When O vacancy near the amorphous ZrO2/amorphous Al2O3 interface (5.2 Å into the amorphous Al2O3 from interface 1, at a site bonded to 3 Al, Fermi level at the VBM of amorphous ZrO2, against O2 molecules) is calculated with DFT-r2SCAN (remark: one site in one model; a nearby site is lower; a lower state of another sort isn't counted; a lower structure may be missing; not checked against measurements), the E^f (q = +2) is 3.21 eV. We ran optB88-vdW//rev-vdW-DF2 on MoH2(cyclo[CCHCHCHCH])Cp adsorbed on Mo/Si-terminated tetragonal MoSi2(110) (remark: the same calculation in rev-vdW-DF2 missed its lab check; an adsorbate's ring lies on the surface, and has nearly left its metal) and found that its formation energy with Mo(s), CH4(g) and H2(g) as reference states is 8.51 eV. We ran r2SCAN+rVV10//rev-vdW-DF2 on CH2C(C)OH on Ir(100) (remark: the same calculation in rev-vdW-DF2 missed its lab check) and found that its formation energy taking CH4(g), H2O(g) and H2(g) as reference states is 2.82 eV. When NH2NH(ads) on Cl-precovered Mo(321) with an Cl areal density of 7.2 × 10^14 cm⁻² (1.11 nm² cell) is calculated with optB88-vdW//rev-vdW-DF2 (remark: the same calculation in rev-vdW-DF2 missed its lab check on clean surfaces), the reaction energy of formation from gaseous NH3 and gaseous H2 is 0.14 eV and the weakening of adsorption relative to the clean surface (positive if weaker) is 0.51 eV. When Ga on As's site near the interface of pseudomorphic Al0.25Ga0.75As on GaAs(001) (0.9 Å into the GaAs from interface 1, at a site bonded to 4 Ga, Fermi level at the VBM of GaAs, against α-Ga and grey As) is calculated with DFT-HSE06 (remark: one site in one model; a hybrid's energy for a metal is a doubtful reference; not checked against measurements), the E^f (q = -2) is 3.78 eV. When additional O atom adsorbed on the Si-terminated (10-12) surface of TaSi2 carrying 11.8 preadsorbed O per nm² (1.53 nm² cell) is calculated with r2SCAN+rVV10//rev-vdW-DF2 (remark: the same calculation in rev-vdW-DF2 missed its lab check on clean surfaces; the surface itself rearranges; the layer rearranges into a lower form than its reference; the layer has a lower arrangement that the search missed), the reaction energy of formation from gaseous H2O and gaseous H2 is -2.08 eV and the weakening of adsorption relative to the clean surface (positive if weaker) is -0.57 eV. When the Al(CH3CH(CH2)CH3)F adsorbate on the Ni2Al3(10-11) slab with a terminating Al layer is calculated with RPBE//rev-vdW-DF2 (remark: the same calculation in rev-vdW-DF2 missed its lab check), the energy of formation from Al(s), CH4(g), HF(g) and H2(g) is 1.18 eV. When single H atom on CoAl(110) (Al/Co termination) with 5.5 preadsorbed AlCl per nm² (0.91 nm² cell) is calculated with RPBE//rev-vdW-DF2 (remark: the same calculation in rev-vdW-DF2 missed its lab check on clean surfaces), the formation energy relative to H2(g) is -0.64 eV and the weakening of adsorption relative to the clean surface (positive if weaker) is -0.04 eV. When SiH3SiH2SiH2 on the PF3-modified CoSi2(111) slab (silicon termination, initial PF3 surface density 1.8 per nm²) (1.12 nm² cell) is calculated with rev-vdW-DF2 (remark: this method missed its lab check on clean surfaces), the reaction energy of formation from gaseous SiH4 and gaseous H2 is -0.97 eV. We ran DFT-HSE06 on V_Al near the Al2O3/Al0.25Ga0.75N(0001) interface (3.4 Å into the Al0.25Ga0.75N from interface 1, the Ga face, (0001), of Al0.25Ga0.75N against Al2O3, at a site bonded to 4 N, Fermi level at the VBM of Al0.25Ga0.75N, against fcc Al) (remark: one site in one model; the defect moves or rebonds away from this site; a hybrid's energy for a metal is a doubtful reference; not checked against measurements) and found that its E^f (q = +4) is 6.77 eV, its E^f (q = +3) is 7.05 eV and its E^f (q = +2) is 7.96 eV. When atomic Rh adsorbed on Si-terminated MnP-type RhSi(011) (axes b < a < c) precovered with 15.2 Si per nm² (1.58 nm² cell) is calculated with RPBE//rev-vdW-DF2 (remark: the same calculation in rev-vdW-DF2 missed its lab check on clean surfaces), the formation energy, Rh(s) reference is -0.77 eV and the weakening of adsorption relative to the clean surface (positive if weaker) is -1.31 eV. We ran r2SCAN+rVV10//rev-vdW-DF2 on AlHI on Al-terminated ZrAl3(110) with the ZrAl₃-type (D0₂₃) structure (remark: the same calculation in rev-vdW-DF2 missed its lab check) and found that its formation energy from bulk Al and gaseous HI is -1.98 eV.